Computed values

Sn2Pb3Se5S [#12] by r2SCAN (remark: doubtful: the cell and its end members may not have kept one structure) -> energy of mixing from Sn5Se5S and Pb5Se5S in the C2/m structure -39.96 meV/atom